Simulation summary

Q: What does DFT (PBE) give for a neutral Si vacancy (4-fold site) in GeSi2N4 (space group Imma) (56-atom cell) (remark: doubtful: the moment doesn't fit the electron count, so bands are partly filled on this k-mesh)?
A: The total magnetization of the cell is 3.634 μB and the largest atomic spin magnetic moment is 0.419 μB.

Q: What does DFT (r2SCAN) give for As replacing S in YKS$_{2}$ (space group No. 166) (7.14% As)?
A: The total magnetization of the cell is 0.999 μB and the largest atomic spin magnetic moment is 0.334 μB.

Q: What does DFT (PBE) give for P replacing O (next to 2 Ta) in TaScBa$_{2}$O$_{6}$ (space group No. 38) (16.7% P)?
A: The total magnetization of the cell is 1 μB and the largest atomic spin magnetic moment is 0.390 μB.

Task: estimate the r²SCAN+D3(BJ) result for Ga replacing Sn (site 2 of 2) in ordered Sn$_{0.75}$Ge$_{0.25}$O$_{2}$ (space group No. 71) (1 in 6) (remark: doubtful).
Answer: total magnetization of the cell 0.167 μB and largest atomic spin magnetic moment 0.037 μB

Task: estimate the DFT-LDA result for a neutral Cd vacancy in a sheet of CdCl2 (36-atom cell).
Answer: total magnetization of the cell 1.99 μB and largest atomic spin magnetic moment 0.238 μB

Q: What does DFT (r2SCAN) give for Zn replacing B in LiBO$_{2}$ (space group No. 122) (25% Zn)?
A: The total magnetization of the cell is 1 μB and the largest atomic spin magnetic moment is 0.111 μB.

Q: What does DFT (PBE) give for Bi replacing Se (next to 3 Mg and 1 Zn) in ordered Mg$_{0.5}$Zn$_{0.5}$Se (space group No. 160) (1 in 14)?
A: The total magnetization of the cell is 1 μB and the largest atomic spin magnetic moment is 0.228 μB.

Q: What does AM05 give for N replacing O (next to 1 Co and 3 Cr) in Cr$_{4}$MgCoO$_{8}$ (space group No. 216) (12.5% N) (remark: not the ground state; doubtful: the moment doesn't fit the electron count, so bands are partly filled on this k-mesh)?
A: The total magnetization of the cell is 13.74 μB and the largest atomic spin magnetic moment is 2.781 μB.

Q: What does AM05 give for B replacing Sn in zinc-blende SnC (space group No. 216) (25% B) (remark: doubtful)?
A: The total magnetization of the cell is 0.116 μB and the largest atomic spin magnetic moment is 0.016 μB.

Task: estimate the revPBE result for Pb replacing In in ordered In$_{0.5}$Al$_{0.5}$P (space group No. 115) (1 in 8).
Answer: total magnetization of the cell 0.925 μB and largest atomic spin magnetic moment 0.096 μB

Task: estimate the DFT (PBEsol) result for a neutral vacant Sc site (site 3 of 3) in InSc$_{5}$N$_{6}$ (space group No. 164) (48-atom cell) (remark: doubtful: the moment doesn't fit the electron count, so bands are partly filled on this k-mesh).
Answer: total magnetization of the cell 0.876 μB and largest atomic spin magnetic moment 0.082 μB

Task: estimate the DFT (PBE) result for N substituting for O in Li2MnO2 (space group P-3m1) (25% N).
Answer: total magnetization of the cell 9 μB and largest atomic spin magnetic moment 4.260 μB

Q: What does PBE+D3(BJ) give for a neutral vacant F site in Mg$_{3}$NF$_{3}$ (space group No. 221) (28-atom cell)?
A: The total magnetization of the cell is 1 μB and the largest atomic spin magnetic moment is 0.288 μB.

Task: estimate the DFT (PBEsol) result for a neutral vacant Na site (4-fold site) in AgLiNa$_{6}$S$_{4}$ (space group No. 2) (24-atom cell).
Answer: total magnetization of the cell 1 μB and largest atomic spin magnetic moment 0.178 μB

Q: What does DFT (r2SCAN) give for a neutral vacant Mg site (site 4 of 4) in ZnCdMg$_{6}$O$_{8}$ (space group No. 10) (32-atom cell)?
A: The total magnetization of the cell is 2.001 μB and the largest atomic spin magnetic moment is 0.224 μB.

Q: What does DFT (PBEsol) give for P substituting for Te (site 2 of 6) in a sheet of Bi2InSbTe6 (1 in 12) (remark: doubtful)?
A: The total magnetization of the cell is 0.211 μB and the largest atomic spin magnetic moment is 0.014 μB.